Computed values

WSSe, sheet by DFT-PBE (remark: doubtful) → conduction band minimum below the vacuum level 4.1 eV
SnGeBi4Te8, two-dimensional (2D) nanosheet, +1% uniaxial strain in its plane, at right angles to a shortest lattice vector by DFT (LDA) (remark: doubtful) → conduction band minimum below the vacuum level 5.1 eV